monoclinic ZrO₂, La_Zr–Hf_Zr complex, charge 0, spin 1/2, about C1 symmetry, nucleus: Zr with 7 O at 2.04 to 2.25 Å, 3.19 Å from the atom with the most spin by DFT-HSE06 (remark: a lower, rearranged state exists) -> ⁹¹Zr quadrupole coupling constant C_Q -22.1 MHz, η 0.57, spin-up minus spin-down electron count in the atom's Voronoi cell -0.004 electrons, site-projected net spin of s character (PAW sphere) -0.001 electrons, d-orbital spin population in the atom's PAW sphere -0.003 electrons
Hf1 O4 Zr1 in #7, Ti_Hf–Sc_Hf complex, polar orthorhombic phase, Hf and Zr in alternate (001) planes, charge 0, spin 1/2, about C1 symmetry, nucleus: Zr with 7 O at 2.03 to 2.26 Å, 3.16 Å from the atom with the most spin by DD-PBE0 on HSE06 geometries (remark: not checked against measurements; a lower, rearranged state exists) -> ⁹¹Zr quadrupole coupling constant C_Q -36.0 MHz
ferroelectric orthorhombic HfO₂, Zr_Hf–C_O complex, charge +1, spin 1/2, on the O site with 4 Hf at a mean 2.18 Å, about C1 symmetry, nucleus: Zr with 7 O at 1.97 to 2.80 Å and 1 C at 2.25 Å, part of the defect, 2.25 Å from the atom with the most spin by PBEsol on HSE06 geometries (remark: the electron may be partly the host's own) -> ⁹¹Zr quadrupole coupling constant C_Q 49.2 MHz, spin-up minus spin-down electron count in the atom's Voronoi cell 0.004 electrons
zircon-type ZrSiO₄, Hᵢ–V_O complex, charge 0, spin 1/2, about Cs symmetry, nucleus: Zr with 7 O at 2.09 to 2.30 Å and 1 H at 2.36 Å, 3.76 Å from the atom with the most spin by DFT-HSE06 (remark: not checked against measurements; this charge is never the stable one) -> ⁹¹Zr quadrupole coupling constant C_Q -43.5 MHz, η 0.01